| Compound | Space group | System | Method | Result |
|---|---|---|---|---|
| Nb2OF8 | P2/c | - | DFT-r2SCAN | E_f -3.27 eV per atom |
| Cu2MgSnSe4 | I-4 | - | r2SCAN+rVV10 | cell volume per atom 23.7 Å3/atom |
| Bi2PbS4 | Pnma, no. 62 | neutral vacant S site (VS) | r2SCAN+rVV10 | vacancy-induced change in total magnetic moment 0.00 Bohr magnetons |
| La11ScGa20O48 | F222 | - | DFT-HSE06 | E_f -2.60 eV per atom |